First-principles data

Task: estimate the DD-PBE0 on HSE06 geometries result for the Co_Zr defect in monoclinic ZrO2 [No. 14] (spin-2 center in the +1 charge state, symmetry close to C1) (remark: a lower, rearranged state exists; the ground state is unsure).
Answer: net spin on all the Co atoms 2.54 electrons, net spin on all the O atoms 1.47 electrons and net spin on all the Zr atoms 0.00 electrons